Calculated properties

1. Ruddlesden-Popper Sr4Zr3O10, (001) film at +2% biaxial strain, space group P21/c: LDA (remark: not checked against measurements; the Ruddlesden-Popper cell can't hold tilts that may lower it) strain-induced energy change ΔE from the zero-stress state 151.8 meV per formula unit, mean biaxial stress (negative if compressive) 5.1 GPa
2. perovskite SrTiO₃ with 4 Sr replaced by Ba in a supercell of 8 formula units, one quasi-random cell, (111) film clamped to the lattice of SrRuO3, space group Cc: r²SCAN+rVV10 (remark: not checked against measurements; for one orientation of the dopants) strain-induced energy change ΔE from the zero-stress state 12.8 meV per formula unit, mean biaxial stress (negative if compressive) -3.6 GPa, biaxial strain (positive = tensile) -1.03 %